Computed values

α-cristobalite SiO2(101) with 4.9 single silanols per nm², band of the Hf-N stretch of N bonded to two C and Hf (mixed with the rock of CH3 bonded to N; 2 modes per cell) at the reacting site after the step Hf-O-H* + Hf(NMe2)4 → Hf-O-Hf(NMe2)3* + HNMe2 (earlier: HfCl4 binds at O-H and loses Cl as HCl, then H2O replaces the grafted group's Cl with OH, releasing HCl (three times)), 1.6 nm² cell / r2SCAN+rVV10 (remark: such values missed their lab check in r2SCAN+rVV10; the product may have lower forms) / intensity-weighted mean harmonic frequency 539 1/cm / harmonic wavenumber after deuteration (H → D) 478 1/cm
(0001) face of beta-Si3N4 carrying 6.0 NH2 sites and 6.0 NH sites per nm², gain peak (mostly the N-H stretch of hydrogen-bonded NH bonded to two Si) in the infrared difference spectrum (after less before, reacting groups only, field normal to the surface, 20 cm-1 line width) of the step N-H* + SiPh(OMe)3 → N-SiPh(OMe)2* + MeOH, cell covering 1.5 square nanometres / r2SCAN+rVV10 (remark: such values missed their lab check in r2SCAN+rVV10; the product may have lower forms) / harm. freq. 3238 1/cm